Computed values

We ran SevenNet-0 (machine-learned potential) on the (010) surface of Sc2In2AlN5 [Imm2] (9.1 Å film) and found that its surface energy σ is 0.7 J m-2.
When Co2NiSi6 [I4/mmm, No. 139] is calculated with r²SCAN, the lattice parameter a is 3.766 angstrom, the c is 15.99 angstrom, the volumetric mass density is 5.054 g cm⁻³, the mean nearest-neighbor separation is 2.293 angstrom and the minimum atomic pair distance r_min is 2.280 angstrom.
We ran GGA-PBE on the In3Al2PAs4(010) surface [Cm, No. 8] (d_slab = 8.4 Å) and found that its surface energy σ is 0.5 J m-2.
When WIrO4 [Cmmm] is calculated with SevenNet-l3i5 (machine-learned potential) (remark: without LO-TO splitting), the highest-frequency Γ mode without LO–TO splitting is 736 cm⁻¹.